| compound | space group | system | functional | remark | electron effective mass [m_e] |
|---|---|---|---|---|---|
| La2Y3SbO8I2 | I4mm, tetragonal | - | r2SCAN | - | 0.83 |
| LiCrBr4 | P2/m, monoclinic | - | HSE06 | - | 1.06 |
| ZrSnSe4 | Cmc21, orthorhombic | two-dimensional (2D) nanosheet, 1-layer | r2SCAN+D3(BJ) | - | 0.59 |
| CaTlI3 | P21/m | sheet, 2 layers | r2SCAN+rVV10 | - | 0.92 |
| MoReS4 | Pm | - | HSE06+D3(BJ) | - | 1.17 |
| CaMg2CdTeSe3 | Immm, orthorhombic | - | HSE06 | - | 0.30 |
| Ag2SnS2Se | Cmc21, orthorhombic | - | r2SCAN | - | 0.09 |
| Mg8Zn2S8TeSe | Cm, monoclinic | - | r2SCAN | - | 0.24 |
| Pb2Ca2SbBiS | I4mm | - | PBEsol | - | 0.22 |
| Hf2SSe3 | Pmn21, orthorhombic | two-dimensional (2D) nanosheet, 2L | r2SCAN+D3(BJ) | - | 0.38 |
| TaNbSbO7F | Amm2, orthorhombic | - | SCAN+rVV10 | - | 0.34 |
| Na2LaSbTeS3 | Pm, monoclinic | - | r2SCAN+D3(BJ)-ATM | doubtful | 0.32 |
| Tl2MnGeCl6 | R-3, rhombohedral | - | LDA | not the ground state; doubtful | 0.78 |
| RbCoBiCl6 | P312, trigonal | - | HISS | doubtful | 5.07 |
| BiSbSe3 | Pmn21, orthorhombic | two-dimensional (2D) nanosheet, 2L | rVV10 | - | 0.18 |
| Fr2NaInF6 | Fm-3m, cubic | - | r2SCAN+SOC | - | 0.47 |
| C3NH5Br | P-1 | sheet, 2 layers | LDA | doubtful | 2.79 |
| CsTl2H3F6 | C2/m, monoclinic | - | optPBE-vdW | - | 0.96 |
| WMoS3Se | Pmn21, orthorhombic | two-dimensional (2D) nanosheet, 1-layer | rVV10 | - | 0.45 |
| BaSrMn2F12 | R-3m, rhombohedral | - | LDA | - | 4.26 |
| P2WO8 | P-3m1 | - | r2SCAN | - | 0.69 |
| Cd2BiSbO6 | R3, rhombohedral | - | r2SCAN | - | 0.74 |
| In6TeS2Se3 | Cm, monoclinic | two-dimensional (2D) nanosheet, 1-layer | r2SCAN+D3(BJ) | - | 0.22 |
| Tl2O2ClBr | Pmm2, orthorhombic | two-dimensional (2D) nanosheet, 3L | MS1 | - | 0.31 |